{"compound": "(010) double perovskite Sr2LuNbO6 surface", "system": "11.6 Å thick layer", "method": "r2SCAN+D3(BJ)", "electron affinity [eV]": 2.47}